Simulation summary

[optB88-vdW] ordered K2.5Li0.5Sb (10-10) in R-3m, d_slab = 5.1 Å: computed minimum direct band gap = 0.364 eV
[v2-sregTM] Cl2Rb in I4/mmm, S_Cl center (6-fold site), 1/20 substitution: net spin magnetization integrated over the cell = 1.004 μ_B, largest local magnetic moment (spin contribution) = 0.396 μ_B
[DFT (r2SCAN)] Nb3Co2Rh in Cm: mean Rh–neighbor distance (12 nearest neighbors) = 2.753 angstrom, mean Co–neighbor distance (12 nearest neighbors) = 2.729 angstrom
[r2SCAN+rVV10] Mo2NbTe8W in P-6m2: lattice parameter along the a axis = 3.577 angstrom, c lattice constant = 28.25 angstrom
[rVV10] FH4MnO5P in P-1, Va_O^{0} center (site 5 of 5), 24-atom supercell: net spin magnetization integrated over the cell = 10 μ_B, largest local magnetic moment (spin contribution) = 4.340 μ_B
[HSE06+D3] BrPoRh in C2/m, free-standing 2D crystal, 2-layer: electron affinity χ = 3.8 eV
[DFT (PBEsol)] Zr4GaSnC2 in P-6m2: E_f = -0.9 eV atom⁻¹
[DFT (PBEsol)] Sc3Ir2Sn in P4/mmm: E_f = -0.9 eV atom⁻¹